DFT results

compound & symmetry & case & functional & remark & result \\
\hline
D023-ZrGa3(100) surface & I4/mmm, No. 139 & 8.0 Å thick film & DFT (PBE) & - & mean distance to the closest neighbouring atom 2.726 Å; separation of the film's two opposite outermost atomic planes 6.275 Å; min. internuclear distance 2.580 Å \\
TiRuSi & - & (001)-oriented slab, thickness ≈ 7 Å, indices referred to the ordered cell, Pt substituted for the outermost Si & DFT (PBE) & - & mean distance to the closest neighbouring atom 2.469 Å; z_max − z_min of the atomic positions 6.211 Å; distance from a substituent to the closest unsubstituted atom of the slab 2.569 Å \\
NbWCr2N2 & P4mm & (110) surface, 6.4 Å film & DFT (PBE) & doubtful & mean distance to the closest neighbouring atom 2.037 Å; separation of the film's two opposite outermost atomic planes 4.583 Å; min. internuclear distance 1.957 Å \\
In2TeSe & P3m1, No. 156 & two-dimensional (2D) nanosheet, 2-layer-thick film & r2SCAN+D3(BJ) & - & mean distance to the closest neighbouring atom 2.741 Å; z_max − z_min of the atomic positions 13.89 Å; average spacing between adjacent layers 8.337 Å \\
CrAu4(110) surface & I4/m, No. 87 & 13.9 Å thick film & DFT (PBE) & - & mean distance to the closest neighbouring atom 2.837 Å; separation of the film's two opposite outermost atomic planes 12.65 Å; min. internuclear distance 2.775 Å \\
Mn2PAs & Pmc21 & (010) surface, 5.9 Å film & DFT (PBEsol) & - & mean distance to the closest neighbouring atom 2.243 Å; separation of the film's two opposite outermost atomic planes 4.714 Å; min. internuclear distance 2.165 Å \\
BiSbTeSe2 & - & sheet & DFT (PBE) & - & mean distance to the closest neighbouring atom 2.898 Å; z_max − z_min of the atomic positions 7.452 Å; a-axis lattice constant 4.208 Å; cell length b 7.278 Å; average distance between Te and its 3 nearest neighbours 3.079 Å; average distance between Se and its 3 nearest neighbours 2.917 Å \\
Li2Ga2Se3S & Cm & (010) surface, 5.9 Å film & DFT (PBEsol) & - & mean distance to the closest neighbouring atom 2.345 Å; separation of the film's two opposite outermost atomic planes 4.819 Å; min. internuclear distance 2.255 Å \\
Li2Mg4CoAu(11-20) surface & R-3m, No. 166 & 11.3 Å thick film & DFT (PBEsol) & - & mean distance to the closest neighbouring atom 2.666 Å; separation of the film's two opposite outermost atomic planes 9.257 Å; min. internuclear distance 2.544 Å \\
titanium monosulfide(11-20) surface & P-6m2, No. 187 & 4.9 Å thick film & DFT (PBE) & - & mean distance to the closest neighbouring atom 2.439 Å; separation of the film's two opposite outermost atomic planes 3.689 Å; min. internuclear distance 2.416 Å \\
monoclinic Ga2S3 & Cc & (010) surface, 9.8 Å film & DFT (PBE) & - & mean distance to the closest neighbouring atom 2.266 Å; separation of the film's two opposite outermost atomic planes 9.565 Å; min. internuclear distance 2.196 Å \\
L21 LuCu2In(110) surface & - & 4.6 Å thick film & DFT (PBEsol) & - & mean distance to the closest neighbouring atom 2.711 Å; separation of the film's two opposite outermost atomic planes 2.705 Å; min. internuclear distance 2.695 Å \\
TiNbN2(11-20) surface & P3m1, No. 156 & 4.8 Å thick film & DFT (PBE) & - & mean distance to the closest neighbouring atom 1.947 Å; separation of the film's two opposite outermost atomic planes 3.480 Å; min. internuclear distance 1.907 Å \\
AuIn2Sb2 & P2/c & (001) surface, 11.4 Å film & DFT (PBEsol) & - & mean distance to the closest neighbouring atom 2.757 Å; separation of the film's two opposite outermost atomic planes 10.53 Å; min. internuclear distance 2.694 Å \\
V2MoO8 & Cm, No. 8 & two-dimensional (2D) nanosheet, 1 ML & rVV10 & - & mean distance to the closest neighbouring atom 1.730 Å; z_max − z_min of the atomic positions 4.311 Å; a-axis lattice constant 3.636 Å; cell length b 18.78 Å \\
Hf2Ti3N5 & Immm & (001) surface, 22.9 Å film & DFT (PBEsol) & - & mean distance to the closest neighbouring atom 2.123 Å; separation of the film's two opposite outermost atomic planes 21.18 Å; min. internuclear distance 2.073 Å \\